Simulation summary

| Crystal | Space group | System | lab value | Method | Remark | Result |
|---|---|---|---|---|---|---|
| VSe | P63/mmc | (10-10) surface, 6.3 Å film | - | DFT-PBE | - | work function 4.5 eV |
| Ga2AlBAs4 | #6 | - | - | DFT (LDA) | - | CBM effective mass 0.21 m_0 |
| PdNiSi2 | #11 | (001)-oriented surface, 17.8 Å thin film | - | DFT-PBEsol | - | work function 4.6 eV |
| CaMgH4 | P21/m | - | - | DFT-PBE | - | average volume per atom 11 Å3/atom |
| SrTeO3 | P21/m | - | - | DFT-r2SCAN | - | harmonic mean of the directional hole effective masses 0.496 m_0 |
| C1b MnPtSb | - | (110)-oriented surface, 4.4 Å thin film | - | DFT (LDA) | - | electronic DOS in a window of about ±0.2 eV centered on the Fermi energy 0.625 states/eV per atom; degree of spin polarisation around EF 71.50 %; maximum site-projected spin moment 3.918 μB |
| Ta3Mo3N4 | P4mm | O substituting for N (site 4 of 4), 5% O | - | DFT-r2SCAN | - | unit cell dimension a 3.030 angstrom; lattice parameter c 12.61 angstrom; ⟨dNN⟩ (dopant site, 6-fold coordination) 2.251 angstrom; lattice volume change on a per-atom basis 0.058 % |
| GdCuAs2 | P4/nmm | (100) surface, 5.9 Å film | - | DFT-PBE | - | net magnetization 1.7 μ_B/atom |
| NbWTe4 | #8 | 2D sheet, 2L | - | PBE+D3(BJ) | - | average distance from each atom to its closest neighbor 2.728 angstrom; thickness between the outermost atoms 10.54 angstrom; average spacing between adjacent layers 6.711 angstrom |
| Li2TiSiO5 | #129 | - | - | revTPSS | - | harmonic mean of the directional hole effective masses 1.501 m_0 |
| Ca2CuO2Cl2 | #139 | - | a = 3.866, c = 14.975 Å (K2NiF4 type, X-ray diffraction) | DFT-PBEsol | - | unit cell dimension a 3.827 angstrom; lattice parameter c 14.88 angstrom; mass per unit volume 3.758 g/cc; average distance from each atom to its closest neighbor 2.304 angstrom; closest atom–atom distance 1.913 angstrom |
| Sc2PtZn | - | (110) film, about 9 Å thick | - | DFT-PBE | - | electronic DOS in a window of about ±0.2 eV centered on the Fermi energy 0.768 states/eV per atom |
| GeSi2 | Imm2 | neutral Si-on-Ge antisite, 30-atom cell, Ge-rich | - | DFT-PBE | - | formation enthalpy -0.1 eV |
| Mg2Zn3CdO6 | #8 | - | - | PBE+D3 | - | enthalpy of formation -1.9 eV per atom |
| PbF2 | #19 | (001)-oriented surface, 16.1 Å thin film | bulk PbF2 (CaF2 type, Fm-3m): band gap 5.0 eV (approximate) | HSEsol | - | calculated band gap 5.3 eV |
| tetragonal InTe | I4/mcm | Pb substituting for In (4-fold site), 1 in 16 | - | DFT-PBE | - | unit cell dimension a 8.554 angstrom; lattice parameter c 7.316 angstrom; ⟨dNN⟩ (dopant site, 4-fold coordination) 3.077 angstrom; lattice volume change on a per-atom basis -0.163 % |
| V2CO | #166 | (11-20)-oriented surface, 5.9 Å thin film | - | DFT-PBEsol | - | average distance from each atom to its closest neighbor 1.956 angstrom; vertical distance between the film's topmost and bottommost nuclei 4.637 angstrom; closest atom–atom distance 1.924 angstrom |
| Ga2Al3P3As2 | #44 | neutral P_i, 30-atom cell, chemical potentials of the pure elements | - | DFT-PBE | - | formation enthalpy 3.0 eV |
| AgAl | R-3m | - | - | DFT-PBEsol | - | average volume per atom 16 Å3/atom |
| Pd3Ni | #15 | - | - | MACE-MPA-0 (machine-learned potential) | without LO-TO splitting | ω_max(Γ) 228 cm-1 |
| NbWO4 | #65 | - | - | DFT-PBE | without LO-TO splitting | ω_max(Γ) 662 cm-1 |
| W2MoSi6 | #21 | (001)-oriented surface, 6.6 Å thin film | - | DFT-PBE | - | work function 4.3 eV |
| Ga2Al2Sb3As | #42 | - | - | DFT-PBE | doubtful: the gap is so narrow that the bands may be inverted | harmonic mean of the directional hole effective masses 0.077 m_0 |
| hP12-WB2 | #194 | - | - | DFT-PBE | doubtful: the average over energy may be far from the value at the Fermi level itself, and can even change the other way | electronic DOS in a window of about ±0.4 eV centered on the Fermi energy 0.281 states/eV per atom |
| Ag5CuSn2 | #6 | Pb_Sn (site 1 of 2), 12.5% Pb substitution | - | DFT-r2SCAN | - | unit cell dimension a 5.129 angstrom; b 4.720 angstrom; lattice parameter c 6.024 angstrom; ⟨dNN⟩ (dopant site, 12-fold coordination) 3.020 angstrom; lattice volume change on a per-atom basis 0.844 % |
| Hf2Zr2CN2 | #160 | - | - | rSCAN | - | electronic DOS in a window of about ±0.4 eV centered on the Fermi energy 0.406 states/eV per atom |
| ordered Ga0.5In0.5N | #166 | (11-20)-oriented surface, 7.9 Å thin film | - | DFT-PBE | - | specific surface energy 1.4 J/m² |
| SnSi2Ge3 | I-4m2 | - | - | HSE06@PBE | - | calculated maximum gap around the Fermi energy 0.718 eV; calculated E_LUMO − E_HOMO 0.718 eV |
| InGa2AsSb2 | P3m1 | Te substituting for Sb (next to 1 Ga and 3 In), 1 in 8 | - | DFT (LDA) | doubtful: it includes the strain energy of another functional's geometry | substitutional energy -0.1 eV |
| InGa2P3 | P3m1 | (11-20) surface, 5.9 Å film | - | PBEsol+D3 | doubtful: it includes the strain energy of another functional's geometry | specific surface energy 1.0 J/m² |
| Co6Ni2Si3Ge | #6 | - | - | MACE-MPA-0 (machine-learned potential) | - | average volume per atom 11 Å3/atom |
| ZrTiSeSO4 | - | 2D sheet | - | DFT-PBEsol | doubtful | E_vac − E_VBM 5.7 eV |